gas-phase protolysis WH2Cp2 + (CH3)3CNH2 → WH((CH3)3CNH)Cp2 + H2; ωB97X-D3(BJ); W–H bond distance (reacting bond, first reactant): 1.70 Å; first-reactant Mayer bond order for the W–H bond that undergoes reaction: 0.90; Hirshfeld charge q_W in reactant 1: 0.17 e; bond distance d(H–N) (reactant 2, reacting bond): 1.02 Å; Mayer bond index for the H-N bond that reacts in the second reactant: 0.99